Simulation summary

compound; space group; system; method; remark; result
Ag3GeF7; R3m, no. 160; -; hybrid DFT (HSE06); -; "computed direct band gap 2.807 eV; median of the optical transition energies 11.88 eV"
LiAgC2; P-6m2; -3% biaxial strain in the (0001) plane; TPSS; -; computed direct band gap 2.210 eV
Cd3Sn2Se2Te3; C2/m; on the lattice of Pb3Sn2Se2Te3; HISS; doubtful; computed direct band gap 1.071 eV
CS2; Cmce, no. 64; -; QSGW; -; computed direct band gap 6.495 eV